When an O atom (bonded to 2 In and 1 Ga; 3.86 Å from the defect) at interstitial H (charge +1; as a hydroxyl; nearest metals In at 2.3 Å, Ga at 2.4 Å, In at 2.5 Å, Ga at 2.6 Å and Ga at 2.9 Å) in amorphous InGaZnO4 is calculated with r²SCAN (remark: not checked against measurements; a learned potential made the glass; without the cell's charged background, about 0.2 eV higher per unit of positive charge; with the core hole its sign may differ), the ΔEB(O 1s, initial state) with respect to the pristine-film O average is -0.03 eV and the change in the atom's initial-state O 1s binding energy on introducing the defect is 0.12 eV.